Computed values

Compound, Space group, System, Functional, Calculated energy gap [eV]
cubic potassium titanium niobium oxide K2TiNbO6, Fm-3m, -, HSE06, 0.0
monoclinic potassium sodium thallium iodide KNaTl2I4, P2/m, -3% uniaxial strain along [100], LAK, 3.3